Simulation summary

compound	case	theory	remark	ΔE relative to the polar Pca2_1 phase [meV per formula unit]
Ge/Ti-codoped Hf₀.₅Zr₀.₅O₂ in the antipolar Pbca phase, 6.25 cation% Ge and 6.25 cation% Ti	zero stress, one Hf₁₄Zr₁₄Ge₂Ti₂O₆₄ special quasirandom structure (SQS)	r²SCAN+rVV10	not checked against measurements	18.8
tetragonal (P42/nmc) phase of Hf₀.₂₅Zr₀.₇₅O₂ doped with Mg on 3.12% of cation sites, with 1.56% of the O sites vacant for charge compensation	zero stress, one Zr₂₄Hf₇MgO₆₃ special quasirandom structure (SQS)	DFT (LDA)	the same calculation in r2SCAN+rVV10 missed its lab check	9.7
non-polar orthorhombic (Pbcn) Hf0.5Zr0.5O2 with S on 6.25% of the anion sites	zero stress, one Hf₁₆Zr₁₆O₆₀S₄ special quasirandom structure (SQS)	r²SCAN+rVV10	not checked against measurements	35.4
non-polar orthorhombic Hf₀.₅Zr₀.₅O₂ (space group Pbcn) co-doped with 6.25 cat.% Y and 3.12 cat.% W	zero stress, one Zr₁₅Hf₁₄Y₂WO₆₄ special quasirandom structure (SQS)	HSE06 on r²SCAN+rVV10 geometries	not checked against measurements	16.2
yttrium and vanadium co-doped tetragonal-phase HfO₂ (P42/nmc), at 3.12% and 3.12% of cation sites, respectively	zero stress, one Hf₃₀YVO₆₄ special quasirandom structure (SQS)	HSE06 on r²SCAN+rVV10 geometries	the same calculation in r2SCAN+rVV10 missed its lab check; the tetragonal cell is distorted, and is tetragonal only on average	26.1
monoclinic Hf₀.₅Zr₀.₅O₂, space group P21/c, with Sc on 3.12% and P on 3.12% of cation sites	zero stress, one Hf₁₅Zr₁₅ScPO₆₄ special quasirandom structure (SQS)	r²SCAN+rVV10	not checked against measurements	-28.7
Al-doped m-ZrO₂ (P21/c, 6.25% cation substitution, 1.56% of O sites vacant for charge compensation, dopants filling successive cation planes normal to the polar-phase c axis)	unstrained Zr₃₀Al₂O₆₃ supercell	DFT-r2SCAN	not checked against measurements	-40.0
monoclinic (P21/c) HfO2 with Sr on 6.25% of the cation sites and Ta on 12.5% of the cation sites	stress-free, one quasi-random Hf26Ta4Sr2O64 cell	r²SCAN+rVV10	not checked against measurements	-54.8